Simulation summary

HSE06 ΔSCF on r2SCAN+rVV10 geometries predicts that an O atom (in ClMoO2; bonded to Mo; accepting an H bond from O; one of 2 alike) of the adsorbed product of the step O-H* + MoO2Cl2 → O-MoO2Cl* + HCl on (0001) face of GaN with three quarters of its outermost gallium atoms bound to OH and the remainder to H2O (coverage 0.95 per nm²) (remark: its lab check passed, but had no case like this; the slab has an unscreened polarization field; the surface is metastable, as it has a lower form; the slab's own field lowers the top's lines by roughly 0.2 eV against the substrate's; the product may have lower forms) has an O 1s binding energy (referenced to the vacuum level of the adsorbate-free surface, calibrated to one measured line) of 535.01 eV. DFT-r2SCAN predicts that an ordered substitutional alloy with B occupying 1/8 of the Si sites in Si (Fd-3m, no. 227) (neutral Si7B cell of symmetry P-43m, in tension along [111], other stresses relaxed) has a true tensile stress at 15% strain of 21.8 GPa, a true tensile stress at 17.5% strain of 23.3 GPa, a true tensile stress at 18.2% strain of 23.3 GPa, a true tensile stress at 18.8% strain of 23.4 GPa and a true tensile stress at 19.4% strain of 23.0 GPa.